Simulation summary

MgSc2Hf in R-3m, (10-10) surface, 9.2 Å film
functional: r2SCAN meta-GGA
density of states within about 0.2 eV of the Fermi level: 1.250 states/eV per atom

ZrTiN in Pmmn, no. 59, (100) surface plane, film 9.5 angstroms in thickness
functional: GGA-PBEsol
density of states within about 0.2 eV of the Fermi level: 0.811 states/eV per atom

MoAs2 in C2/m, (010) surface, 8.2 Å film
functional: GAM
density of states within about 0.2 eV of the Fermi level: 0.617 states/eV per atom

Au2Ag8Zn in C2/m, no. 12, (001) surface plane, film 12.3 angstroms in thickness
functional: GAM
density of states within about 0.2 eV of the Fermi level: 0.276 states/eV per atom

PtCu2 in I41/amd, no. 141, (101) surface plane, film 10.9 angstroms in thickness
functional: GGA-PBEsol
density of states within about 0.2 eV of the Fermi level: 0.562 states/eV per atom

K2AgAuTe2 in P-6m2, no. 187
functional: BEEF-vdW
density of states within about 0.2 eV of the Fermi level: 0.031 states/eV per atom

LaRh2B2N in I4/mmm, no. 139
functional: r2SCAN meta-GGA
density of states within about 0.2 eV of the Fermi level: 0.161 states/eV per atom

HfIn2, (001)-oriented slab, approximately 13 Å thick
functional: N12
density of states within about 0.2 eV of the Fermi level: 0.426 states/eV per atom

MgYAu2 in P4/mmm, no. 123, (110) surface plane, film 4.8 angstroms in thickness
functional: GGA-PBEsol
remark: doubtful
density of states within about 0.2 eV of the Fermi level: 0.825 states/eV per atom

Mo3Ag in Cmmm
functional: r2SCAN meta-GGA
density of states within about 0.2 eV of the Fermi level: 0.634 states/eV per atom
mean Fermi velocity: 5.976 10⁵ m/s

Sr4Ca3, (110)-oriented slab, film thickness ~10 Å, {110}-oriented with respect to the parent cubic axes, Ba in place of the outermost Ca
functional: GGA-PBEsol
density of states within about 0.2 eV of the Fermi level: 1.397 states/eV per atom

IrSn4 in Ccce, (010) surface, 5.7 Å film
functional: r2SCAN meta-GGA
remark: doubtful
density of states within about 0.2 eV of the Fermi level: 0.568 states/eV per atom